Simulation summary

Q: What does DFT (r2SCAN) give for an O atom (bonded to 1 In, 1 Ga and 1 Zn; 2.85 Å from the defect) at an O vacancy holding two H (charge +2; as one H on metal and a hydroxyl; the missing O was bonded to 2 In, 1 Ga and 1 Zn; nearest metals In at 2.0 Å, Zn at 2.1 Å, Ga at 2.3 Å, In at 2.8 Å and Zn at 3.2 Å) in InGaZnO₄ (amorphous) (remark: not checked against measurements; a learned potential made the glass; without the cell's charged background, about 0.2 eV higher per unit of positive charge; with the core hole its sign may differ)?
A: The initial-state contribution to the O 1s binding energy shift from the average over O atoms in the defect-free film is -0.17 eV and the initial-state oxygen 1s core-electron binding energy minus that of the same atom without the defect is 0.08 eV.